Computed values

[DFT-PBEsol] cubic OsV [#221]: enthalpy of formation = -0.23 eV per atom
[r2SCAN+D3(BJ)] tetragonal Cu3PdPt2 [#123]: enthalpy of formation = -0.14 eV per atom